First-principles data

amorphous ternary oxide containing indium and zinc in a mole ratio of 1 to 5, Zn atom (bonded to 4 O; 3.66 Å from the defect) at an O vacancy holding two H (charge 0; as two H on metals; the missing O was bonded to 4 Zn; nearest metals Zn at 1.9 Å, Zn at 1.9 Å, Zn at 2.3 Å, Zn at 2.4 Å and Zn at 3.1 Å) by r²SCAN (remark: not checked against measurements; a learned potential made the glass; with the core hole its sign may differ) -> Zn 1s binding energy shift in the initial-state approximation, relative to the Zn mean in the pristine film 0.12 eV, Zn 1s BE shift (initial state only, same atom, defective minus pristine) 0.17 eV